| formula | system | method | remark | result |
|---|---|---|---|---|
| B2 HoRh(111) grown on TiSi2-type RuAl2(001) | - | r2SCAN+rVV10 | - | shortest film–substrate distance 2.44 Å; interfacial dipole -0.76 eV |
| film of V3Rh on GaAs(110) | - | r2SCAN meta-GGA | - | γ_int 1.06 J/m^2 |
| Ag(111) on ScN(001) (rock salt structure) | - | r2SCAN+rVV10 | this method failed its lab check | ideal work of separation 1.03 J/m^2; work of adhesion (lesser of the work of separation and twice the metal surface energy) 1.03 J/m^2; contact angle 100 degrees |
| orthorhombic Ba2ZnAs2(010) on a monoclinic ScNbO4(11-1) substrate | - | r2SCAN+rVV10 with HSE06 band edges | - | valence band offset of Ba2ZnAs2 with respect to ScNbO4 3.85 eV; conduction band offset of Ba2ZnAs2 with respect to ScNbO4 -0.17 eV |
| AuGa2 on AlAs(001) | - | r2SCAN with HSE06 band edges | this method failed a lab check: a barrier's change between two contacts on one III–V crystal; this method failed a lab check: a barrier's change between two nitrides or other such compounds on Si or Ge | ΦBn 1.08 eV; ΦBp 0.91 eV |
| tetragonal TmOI(001) on an orthorhombic LaFeO3(100) substrate | - | r2SCAN+rVV10 with HSE06 band edges | 4f levels left out | valence band offset of TmOI with respect to LaFeO3 -0.21 eV; conduction band offset of TmOI with respect to LaFeO3 0.14 eV |
| Cmcm HfGe2(010) on I4/mmm Ba3In2O6(001) | - | r2SCAN+rVV10 with HSE06 band edges | this method failed a lab check: a barrier's change between two metals on one substrate | ΦBn 0.07 eV; ΦBp 2.05 eV |
| junction between MgSe0.8125S0.1875 and InP0.75As0.25 (substrate: InP0.75As0.25(110)) | - | HSE06 + SOC | - | valence band offset of MgSe0.8125S0.1875 with respect to InP0.75As0.25 -1.559 eV; theoretical energy gap of MgSe0.8125S0.1875 3.517 eV; theoretical energy gap of InP0.75As0.25 1.082 eV |
| substitutional Te on the Ge site at the GaAs/Ge(001) interface | 1.55×10¹⁴ cm⁻² | r2SCAN meta-GGA | - | segregation energy from bulk Ge -0.19 eV |
| Pnma NiSi(111) on Fm-3m ZrO2(111) | - | r2SCAN+rVV10 | - | shortest film–substrate distance 1.71 Å; interfacial dipole 0.62 eV |
| film of MoAl5 on GaN(000-1) | - | r2SCAN meta-GGA | - | γ_int -0.71 J/m^2 |
| cubic LaMg(110) grown on rhombohedral BaTiO3(11-20) | - | r2SCAN+rVV10 | - | shortest film–substrate distance 2.12 Å; interfacial dipole -0.21 eV |